OsCs2O5 (space group Fmm2, No. 42)
functional: r2SCAN+rVV10
principal EFG component V_zz at the Os site: -41.9 ×10²¹ V/m²
electric field gradient asymmetry η at the osmium nucleus: 0.60

natrotantite (Ta4Na2O11), tungsten dopant on a tantalum site, site 6b at 0 0 0
functional: r2SCAN with HSE06 band edges
unpaired-spin count for q = -3: 2

AlCaSiO4F (space group C2/c, No. 15), oxygen-on-fluorine antisite defect
functional: r2SCAN with HSE06 band edges
acceptor ionization energy (0/−): 1.90 eV
trap depth E_c − E_t (0/−): 5.37 eV

As2TeSe2 (space group C2/m, No. 12)
functional: r2SCAN+SOC
remark: The undoped crystal's own electrons and holes change the coefficient by 10 μV/K or more up to 10¹⁸ per cm³ at 600 K and up to 10¹⁹ at 900 K, and the second set's often at heavier doping and lower temperature too. Those values, of which some even have their sign reversed, hang on the gap, and on giving electrons and holes the same relaxation time. r2SCAN usually makes a gap too narrow. HSE06 gives these bands a gap of 0.91 eV
undoped conductivity-to-relaxation-time ratio in the third most conductive principal direction at 300 K: 1.4e-06 ×10¹⁸ per Ω m s

TaMnMg2O6 (space group P1, No. 1)
functional: r2SCAN+U
root-mean-square displacement of Mg along one axis at 298 K: 0.074 Å
root-mean-square displacement of Mn along one axis at 298 K: 0.060 Å
root-mean-square displacement of Ta along one axis at 298 K: 0.055 Å
root-mean-square displacement of O along one axis at 298 K: 0.072 Å

Ga2MnAsO8 (space group Cmmm, No. 65)
functional: HSE06 hybrid DFT
calculated band gap: 0.10 eV

PtYGe2 (space group Immm, No. 71)
functional: HSE06+SOC
S (undoped, 300 K): 3 μV/K
S (undoped, 600 K): 7 μV/K

Ga2ZnTe3S (space group P1, No. 1)
functional: r2SCAN+rVV10
Te a-axis RMS displacement at 298 K: 0.104 Å
u_rms(Te) along b at 298 K: 0.105 Å
u_rms of Te along c at 298 K: 0.105 Å
S a-axis RMS displacement at 298 K: 0.110 Å
u_rms(S) along b at 298 K: 0.108 Å
u_rms of S along c at 298 K: 0.101 Å

wurtz-stannite AgCd2GaSe4 (space group Pmn21)
functional: r2SCAN+rVV10
root-mean-square displacement of Ag along one axis at 298 K: 0.187 Å
root-mean-square displacement of Cd along one axis at 298 K: 0.149 Å
root-mean-square displacement of Ga along one axis at 298 K: 0.118 Å
root-mean-square displacement of Se along one axis at 298 K: 0.129 Å

AuMgBiTe3 (space group P21/m, No. 11)
functional: r2SCAN+rVV10
A_U: 2.9

PaHgCuTe3 (space group P21/m, No. 11)
functional: r2SCAN+rVV10 shifted to the HSE06 gap
direct optical absorption onset E_onset at 10 μm⁻¹: 1.46 eV

In3MnTi4 (space group P4/mmm, No. 123)
functional: r2SCAN+SOC
m_L(Mn) with spins along the a direction: 0.009 μ_B